Computed values

- CdHgBr4, sheet: DFT-PBE mean distance to the nearest neighbour 2.829 Å, height between the outermost atoms 3.169 Å, lattice constant a 4.094 Å, lattice constant b 7.108 Å, mean distance from the Hg site to its 6 nearest neighbours 2.866 Å
- GeSi₃O₈ [Immm, #71], +1.5% shear strain between [010] and [001]: DFT-PBE mean distance to the nearest neighbour 1.795 Å, shortest distance from Si to its first shell of neighbours 1.778 Å, longest distance from Si to its first shell of neighbours 1.898 Å
- Au₂Cu₂InSn [I4mm, #107], +1.12% shear strain between [110] and [001]: DFT-r2SCAN mean distance to the nearest neighbour 2.689 Å, shortest distance from Sn to its first shell of neighbours 2.760 Å, longest distance from Sn to its first shell of neighbours 2.964 Å
- YBi₂O₄Cl [P4/mmm, #123], +2.25% uniaxial strain along [001], other dimensions held: DFT-PBE mean distance to the nearest neighbour 2.424 Å, shortest distance from Bi to its first shell of neighbours 2.253 Å, longest distance from Bi to its first shell of neighbours 2.253 Å
- B₂PN, two-dimensional (2D) nanosheet, +1.5% biaxial strain in its plane: DFT-PBEsol mean distance to the nearest neighbour 1.579 Å, height between the outermost atoms 0.000 Å, shortest distance from B to its first shell of neighbours 1.470 Å, longest distance from B to its first shell of neighbours 1.574 Å
- Bi₃SbTe₆, two-dimensional (2D) nanosheet, -1.5% biaxial strain in its plane: DFT-PBEsol mean distance to the nearest neighbour 3.025 Å, height between the outermost atoms 7.604 Å, shortest distance from Bi to its first shell of neighbours 3.008 Å, longest distance from Bi to its first shell of neighbours 3.230 Å
- PbZnS₂ [P3m1, #156], on the lattice of HgZnS2: DFT-PBE mean distance to the nearest neighbour 2.387 Å, mean distance from the Pb site to its 4 nearest neighbours 2.700 Å
- Ga₂SeS [P3m1, #156], +3% uniaxial strain along [1-100], other dimensions held: PBE+D3(BJ) mean distance to the nearest neighbour 2.427 Å, shortest distance from Se to its first shell of neighbours 2.470 Å, longest distance from Se to its first shell of neighbours 2.485 Å
- YHg [Pm3̄m, #221], +2% biaxial strain in the (001) plane, other dimensions held: DFT-r2SCAN mean distance to the nearest neighbour 3.253 Å, shortest distance from Y to its first shell of neighbours 3.253 Å, longest distance from Y to its first shell of neighbours 3.253 Å
- MgO, +2.4% biaxial strain in the (111) plane, other dimensions held: DFT-PBE mean distance to the nearest neighbour 2.158 Å, shortest distance from Mg to its first shell of neighbours 2.158 Å, longest distance from Mg to its first shell of neighbours 2.158 Å
- CoPb [Pm-3m], on the lattice of CoSn: DFT-PBEsol mean distance to the nearest neighbour 2.687 Å, mean distance from the Pb site to its 8 nearest neighbours 2.687 Å
- γ-CuBr [F-43m], +3% biaxial strain in the (001) plane, other dimensions held: DFT-PBEsol mean distance to the nearest neighbour 2.469 Å, shortest distance from Br to its first shell of neighbours 2.469 Å, longest distance from Br to its first shell of neighbours 2.469 Å
- CdNiO₂ [R3̄m, #166], +2.4% biaxial strain in the (0001) plane, other dimensions held: DFT-PBE mean distance to the nearest neighbour 2.235 Å, shortest distance from Ni to its first shell of neighbours 2.181 Å, longest distance from Ni to its first shell of neighbours 2.181 Å
- VSnS₃Se [P3m1, #156], +3.6% shear strain between [11-20] and [1-100]: PBE+D3(BJ) mean distance to the nearest neighbour 2.473 Å, shortest distance from Se to its first shell of neighbours 2.527 Å, longest distance from Se to its first shell of neighbours 2.572 Å
- V₃Pb [Pm3̄n, #223], on the lattice of V3Ge: DFT-r2SCAN mean distance to the nearest neighbour 2.440 Å, mean distance from the Pb site to its 12 nearest neighbours 2.650 Å
- SrPbF₄ [R3̄m, #166], +2% biaxial strain in the (0001) plane, other dimensions held: DFT-PBE mean distance to the nearest neighbour 2.575 Å, shortest distance from Sr to its first shell of neighbours 2.546 Å, longest distance from Sr to its first shell of neighbours 2.603 Å
- LaYOsMg [F4̄3m, #216], on the lattice of LuYOsMg: DFT-PBEsol mean distance to the nearest neighbour 2.993 Å, mean distance from the La site to its 8 nearest neighbours 2.993 Å
- Li₂InSb [P4/mmm, #123], +2.4% biaxial strain in the (001) plane, other dimensions held: DFT-PBEsol (remark: doubtful: the k-mesh, or the interpolation on it, may be too coarse) mean distance to the nearest neighbour 2.986 Å, shortest distance from Sb to its first shell of neighbours 2.974 Å, longest distance from Sb to its first shell of neighbours 2.974 Å
- HfZrC₂ [R3̄m, #166], +1.8% shear strain between [0001] and [1-100]: DFT-PBEsol mean distance to the nearest neighbour 2.306 Å, shortest distance from Zr to its first shell of neighbours 2.318 Å, longest distance from Zr to its first shell of neighbours 2.352 Å
- CaPd2P2 [I4/mmm], on the lattice of CaPd2As2: DFT-PBE mean distance to the nearest neighbour 2.635 Å, mean distance from the P site to its 5 nearest neighbours 2.536 Å
- VS2, sheet: DFT-PBEsol mean distance to the nearest neighbour 2.325 Å, height between the outermost atoms 2.939 Å, lattice constant a 3.120 Å, mean distance from the V site to its 6 nearest neighbours 2.325 Å
- AsSbSTe₂, two-dimensional (2D) nanosheet: DFT-PBEsol mean distance to the nearest neighbour 2.767 Å, height between the outermost atoms 6.659 Å, lattice constant a 3.995 Å, lattice constant b 6.966 Å, mean distance from the As site to its 6 nearest neighbours 2.800 Å
- TiTaSiGe [Pmmm, #47], +2% biaxial strain in the (001) plane, other dimensions held: DFT-r2SCAN mean distance to the nearest neighbour 2.614 Å, shortest distance from Ta to its first shell of neighbours 2.652 Å, longest distance from Ta to its first shell of neighbours 3.004 Å
- CuGaBr₄, two-dimensional (2D) nanosheet, +1% biaxial strain in its plane: DFT-PBEsol mean distance to the nearest neighbour 2.543 Å, height between the outermost atoms 2.991 Å, shortest distance from Br to its first shell of neighbours 2.471 Å, longest distance from Br to its first shell of neighbours 2.666 Å